- Y4H11F (Cm): r2SCAN+D3(BJ) (remark: doubtful) hole effective mass (harmonic mean over directions) 0.231 m_e